hybrid DFT (HSE06) run on F on O's site in amorphous InGaZnO4 (cooled at 3 K/ps), at an O site originally bonded to Zn at 1.97 Å, In at 2.10 Å, In at 2.27 Å, In at 2.45 Å (remark: a learned potential made the glass; not checked against measurements; one site in one model) finished: Fermi level, counted upwards from the conduction band minimum, at which the ion takes two electrons and parts into a neutral O vacancy and a distant ion (charge +1) = 0.76 eV